Calculated properties

| crystal | method | remark | refractive index (1550 nm) |
|---|---|---|---|
| a-Ga₂₈Sb₂₇Te₃₉Se₆ | r2SCAN with HSE06's shift | a learned potential made the glass | 4.274 |
| a-In₁₇As₁₄Sn₉Se₆₀ | r2SCAN with HSE06's shift | a learned potential made the glass | 2.893 |
| a-Ge₂₀Sn₆Se₃₉Te₃₅ | r2SCAN with HSE06's shift | a learned potential made the glass | 3.421 |
| a-Ge₂₇S₄₀Se₃₃ | r2SCAN with HSE06's shift | a learned potential made the glass | 2.211 |
| a-Ge₁₀Se₆₆Te₂₄ | r2SCAN with HSE06's shift | a learned potential made the glass | 3.116 |
| a-Ge₅₀Te₃₃Se₁₇ | r2SCAN with HSE06's shift | a learned potential made the glass | 4.390 |
| amorphous Ge46Se38Te16 | r2SCAN with HSE06's shift | a learned potential made the glass | 3.887 |
| a-Ga₉Te₆₉Se₂₂ | r2SCAN with HSE06's shift | a learned potential made the glass | 4.399 |